Computed values

1. bixbyite In₂O₃, Ag-on-In substitution, charge -1, spin 1/2, on the In site with 6 O at a mean 2.19 Å, about C2 symmetry, nucleus: In with 6 O at 2.13 to 2.25 Å, 3.43 Å from the atom with the most spin, mean of 2 alike: DD-PBE0 on HSE06 geometries (remark: the isotropic part lacks core polarization) isotropic hyperfine coupling constant a_iso for ¹¹⁵In -19.8 MHz, b(¹¹⁵In) (A∥ = a + 2b) 0.28 MHz